Computed values

| Crystal | Symmetry | System | Theory | Remark | Result |
|---|---|---|---|---|---|
| Ag2CaSe4Si (100) surface | I222 | 3.5-Å-thick slab | DFT-PBEsol | - | surface energy 0.2 J/m2 |
| CdNiC2O6 | R-3 | Pt substituting for Ni, 1 in 7 | DFT-PBEsol | - | net spin moment of the cell 12 μB; largest spin moment on one atom 1.593 μB |
| ordered Sc0.75Ga0.25N | C2/m | neutral vacant gallium site (VGa), simulation box of 32 atoms | SCAN+rVV10 | doubtful: the moment doesn't fit the electron count, so bands are partly filled on this k-mesh | net spin moment of the cell 1.431 μB; largest spin moment on one atom 0.165 μB |
| N4Sc3Zr2 | R-3m | - | DFT-HSE06 | - | computed band gap 0.0 eV |
| AsBa2GaP (100) surface | Pmmn | 8.6-Å-thick slab | DFT-HSE06 | - | electron affinity 2.5 eV |
| AsBi2Te (10-10) surface | R-3m | 6.5-Å-thick slab | PET-OMat-S (machine-learned potential) | - | surface energy 0.3 J/m2 |
| Ag3AuS2 | C2/c | neutral vacant silver site (VAg) (12-fold site), 24-site supercell, all Δμ = 0 relative to the elemental phases | SevenNet-l3i5 (machine-learned potential) | - | formation energy 0.0 eV |
| 4H-Ag | - | - | mBEEF | - | density of states within about 0.4 eV of the Fermi level 0.268 states/eV per atom |
| CsRbMgCrH6 | P3m1 | - | DFT-HSE06 | - | density 2.943 g/cm³; mean distance to the nearest neighbour 2.065 Å; lattice constant a 6.244 Å; lattice constant c 5.025 Å; mean distance from Cs to its 18 nearest neighbours 3.435 Å; mean distance from Rb to its 18 nearest neighbours 3.442 Å |
| F2MgMnO8P2V | P-1 | neutral native vanadium interstitial, simulation box of 30 atoms | r²SCAN+rVV10 | - | net spin moment of the cell 17 μB; largest spin moment on one atom 4.330 μB |
| Pd7Ag5 | Pmm2 | neutral Ag vacancy (next to 5 Ag and 7 Pd), 36-atom cell, Pd-rich | DFT-r2SCAN | - | formation energy 1.2 eV |
| CdHg4S5 | Cm | (010) surface, 8.3 Å film | DFT-HSE06 | - | electron affinity 4.5 eV |
| Ag6Ba2Sr | P6/mmm | lead-for-silver substitution (PbAg), x_Pb = 8.33% | DFT-HSE06 | - | density of states within about 0.4 eV of the Fermi level 0.406 states/eV per atom |
| SrAuP | P-6m2 | - | MACE-MPA-0 (machine-learned potential) | without LO-TO splitting | highest zone-center phonon 212 cm-1 |
| ordered PtS0.5Se1.5 | - | aluminum-for-platinum substitution (AlPt) (next to 6 Se) in a sheet, substituted fraction x = 1/12 | DFT-PBEsol | doubtful | work function 5.9 eV |
| Au5Sn4 (001) surface | I4/m | 8.1-Å-thick slab | DFT-PBEsol | - | computed band gap 0.0 eV |
| Ti4Pd | I4/mmm | - | DFT-r2SCAN | - | density of states within about 0.2 eV of the Fermi level 1.278 states/eV per atom |
| 1T-NbS2 | - | selenium-for-sulfur substitution (SeS), substituted fraction x = 1/18 | DFT (LDA) | doubtful: it includes the strain energy of another functional's geometry | substitution energy 0.5 eV |
| AsCdNa (010) surface | Pnma | 8.9-Å-thick slab | MVS | - | ionization potential 4.2 eV |
| CoGaZr (10-10) surface | P-62m | 13.9-Å-thick slab | DFT-PBEsol | - | density of states within about 0.2 eV of the Fermi level 0.798 states/eV per atom |
| Al3Ni2Ru | P-3m1 | germanium-for-aluminum substitution (GeAl) (next to 6 Ni and 2 Ru), substituted fraction x = 1/18 | DFT-r2SCAN | - | lattice constant a 4.106 Å; lattice constant c 5.058 Å; mean distance from the doped site to its 8 nearest neighbours 2.503 Å; change in volume per atom 0.173 % |
| Ni3Sb | I4/mmm | neutral vacant nickel site (VNi) (site 2 of 3), simulation box of 32 atoms | TASK | - | density of states within about 0.4 eV of the Fermi level 0.702 states/eV per atom |
| ordered Sn0.5Si0.5O2 (010) surface | Cmmm | 12.9-Å-thick slab | r²SCAN+rVV10 | doubtful: it includes the strain energy of another functional's geometry | surface energy 1.7 J/m2 |
| Ge3Si2Sn | C2221 | - | DFT-PBEsol | - | elastic Debye temperature 366.3 K |